| Crystal | Case | Theory | Remark | Result |
|---|---|---|---|---|
| polar orthorhombic (Pca21) HfO2 with Sr on 3.12% of the cation sites and compensating vacancies on 1.56% of the O sites | (111) film at +3% biaxial strain, one quasi-random Hf31SrO63 cell, uniform polarization reversal with oxygen crossing the cation planes, through Pbcm | r2SCAN+rVV10 | - | volume per cation at the transition state 33.99 Å^3; calculated VBM–CBM gap (at the transition state) 4.0 eV |
| wurtzite GaN with Mg on 16.7% of the cation sites and Zr on 16.7% of the cation sites | stress-free, one quasi-random Ga32Mg8Zr8N48 cell, lowest unconstrained path found for polarization reversal in 48 formula units | r2SCAN+rVV10 | - | volume per cation at the transition state 24.79 Å^3; axial ratio c/a of the saddle-point configuration 1.590; calculated VBM–CBM gap (at the transition state) 1.9 eV |
| ZrO2:Sc (Pca2₁, 6.25% cation-site substitution, 1.56% of O sites vacant for charge balance) | (001) film at -3% biaxial strain, one quasi-random Zr30Sc2O63 cell | r2SCAN+rVV10 | - | average volume per cation 32.56 Å^3; mean anion polar displacement (fluorite reference) 0.294 Å; in-plane film stress, averaged over the two in-plane directions (tensile > 0) -14.7 GPa |
| Hf0.5Zr0.5O2:Sc (Pca2₁, 6.25% cation-site substitution, 1.56% of O sites vacant for charge balance) | (001) film at +3% biaxial strain, one quasi-random Hf15Zr15Sc2O63 cell, lowest unconstrained path found for polarization reversal in 32 formula units | r2SCAN+rVV10 | - | volume per cation at the transition state 35.10 Å^3; calculated VBM–CBM gap (at the transition state) 4.0 eV |
| monoclinic (P21/c) ZrO2 with Gd on 6.25% of the cation sites and compensating vacancies on 1.56% of the O sites | clamped to the polar phase's (001) plane at -2% biaxial strain, in its own lowest orientation, one quasi-random Zr30Gd2O63 cell | r2SCAN+rVV10 | - | average volume per cation 34.57 Å^3; in-plane film stress, averaged over the two in-plane directions (tensile > 0) -9.7 GPa |
| wurtzite-type Al0.75Sc0.25N containing Si at 6.25% of cation sites and charge-balancing cation vacancies at 2.08% of cation sites | (0001) film at -3% biaxial strain, one quasi-random Al32Sc12Si3N48 cell | r2SCAN+rVV10 | - | average volume per cation 21.56 Å^3; c/a ratio 1.646; ū (cell-averaged internal parameter) 0.3810; in-plane film stress, averaged over the two in-plane directions (tensile > 0) -11.8 GPa |
| wurtzite Al0.67Sc0.33N with La on 16.7% of the cation sites | (0001) film at 0% biaxial strain, one quasi-random Al24Sc16La8N48 cell, lowest unconstrained path found for polarization reversal in 48 formula units | r2SCAN+rVV10 | - | volume per cation at the transition state 26.38 Å^3; axial ratio c/a of the saddle-point configuration 1.527; calculated VBM–CBM gap (at the transition state) 2.5 eV |
| wurtzite AlN doped with 4.17% B on the cation sites | (0001) film at -1% biaxial strain, one quasi-random Al46B2N48 cell, uniform polarization reversal through the layered hexagonal structure | r2SCAN+rVV10 | - | volume per cation at the transition state 18.37 Å^3; axial ratio c/a of the saddle-point configuration 1.493; calculated VBM–CBM gap (at the transition state) 4.2 eV |
| polar orthorhombic (Pca21) Hf0.5Zr0.5O2 with Ga on 12.5% of the cation sites and Ta on 12.5% of the cation sites | stress-free, one quasi-random Hf12Zr12Ga4Ta4O64 cell, uniform polarization reversal through the tetragonal structure | r2SCAN+rVV10 | the tetragonal structure is distorted | volume per cation at the transition state 33.26 Å^3; calculated VBM–CBM gap (at the transition state) 4.2 eV |
| planar-constrained hexagonal h-Al0.67Sc0.33N with 4.17% of the cations replaced by Gd | stress-free, one quasi-random Al30Sc16Gd2N48 cell | r2SCAN+rVV10 | - | average volume per cation 22.49 Å^3; c/a ratio 1.257 |
| wurtzite AlN with Zn on 12.5% of the cation sites and Hf on 12.5% of the cation sites | stress-free, one quasi-random Al36Zn6Hf6N48 cell | r2SCAN+rVV10 | - | average volume per cation 22.14 Å^3; c/a ratio 1.572; ū (cell-averaged internal parameter) 0.3876 |
| polar orthorhombic (Pca21) HfO2 with Ca on 9.38% of the cation sites and compensating vacancies on 4.69% of the O sites | stress-free, one quasi-random Hf29Ca3O61 cell | r2SCAN+rVV10 | the polar phase is strongly distorted; a more distorted form of the stress-free polar phase is lower | average volume per cation 33.51 Å^3; mean anion polar displacement (fluorite reference) 0.186 Å |
| Ti-doped tetragonal ZrO2 (P42/nmc) with 6.25% of the cation sites substituted | clamped to the polar phase's (001) plane at 0% biaxial strain, in its own lowest orientation, one quasi-random Zr30Ti2O64 cell | r2SCAN+rVV10 | - | average volume per cation 33.65 Å^3; in-plane film stress, averaged over the two in-plane directions (tensile > 0) -0.1 GPa |
| tetragonal (P42/nmc) HfO2 with N on 3.12% of the anion sites and compensating vacancies on 1.56% of the O sites | clamped to the polar phase's (111) plane at 0% biaxial strain, in its own lowest orientation, Hf32O61N2 cell | r2SCAN+rVV10 | the tetragonal cell is distorted, and is tetragonal only on average | average volume per cation 33.22 Å^3; in-plane film stress, averaged over the two in-plane directions (tensile > 0) 1.9 GPa |
| wurtzite GaN doped with 12.5% B on the cation sites | stress-free, one quasi-random Ga42B6N48 cell | r2SCAN+rVV10 | - | average volume per cation 21.03 Å^3; c/a ratio 1.632; ū (cell-averaged internal parameter) 0.3767 |
| wurtzite AlN with Zn on 16.7% of the cation sites and Zr on 16.7% of the cation sites | (0001) film at +1% biaxial strain, one quasi-random Al32Zn8Zr8N48 cell | r2SCAN+rVV10 | - | average volume per cation 22.96 Å^3; c/a ratio 1.541; ū (cell-averaged internal parameter) 0.3919; in-plane film stress, averaged over the two in-plane directions (tensile > 0) 3.3 GPa |